First-principles data

Formula  Space group  Method  Electrons per atom (filled shells, Ba 5p)  Band centre from the Fermi level (filled shells, Ba 5p) [eV]  Electrons per atom (filled shells, Pd 4d)  Band centre from the Fermi level (filled shells, Pd 4d) [eV]  Electrons per atom (filled shells, Si 3p)  Band centre from the Fermi level (filled shells, Si 3p) [eV]
Pd3Ba4Si  Pmm2  r2SCAN  6.0  -13.96  9.6  -2.61  3.8  -1.57